USnS (space group #129)
functional: GGA-PBEsol
magnetization M: 0.74 Bohr magnetons per atom

CsCl-type CoFe, +1.6% uniaxial strain along [001], other dimensions held
functional: GGA-PBEsol
magnetization M: 2.25 Bohr magnetons per atom
experiment: unstrained CoFe (CuZn type, Pm-3m): saturation moment per atom = 2.35 μB (0 K, ordered state)

Pu4SeS3 (space group #221), +0.8% biaxial strain in the (001) plane
functional: SCAN+rVV10
magnetization M: 2.89 Bohr magnetons per atom

Mo2FeGaN (space group #123), on the lattice of Cr2FeGaN
functional: GGA-PBEsol
magnetization M: 0.22 Bohr magnetons per atom

PbRhF6 (space group R-3m)
functional: HSEsol
magnetization M: 0.12 Bohr magnetons per atom

Fr2NiF5 (space group #123), on the lattice of Fr2PdF5
functional: OFR2
magnetization M: 0.12 Bohr magnetons per atom

Co5Cu (space group P-6m2)
functional: GGA-PBEsol
magnetization M: 1.29 Bohr magnetons per atom

Fe2S3 (space group #148)
functional: LDA
magnetization M: 0.11 Bohr magnetons per atom